Calculated properties

| crystal | symmetry | case | method | remark | result |
|---|---|---|---|---|---|
| HfSi3C4 | P-4m2 | - | MACE-MPA-0 (machine-learned potential) | doubtful: the cell is unstable against strain in DFT | K0 176 GPa |
| AlSbTe3 | - | sheet | DFT (PBEsol) | - | average nearest-neighbor distance 2.860 angstrom; thickness t measured between outermost atomic centres 6.953 angstrom; lattice constant a 4.095 angstrom; average distance from the Al site to its 6 nearest neighbors 2.841 angstrom |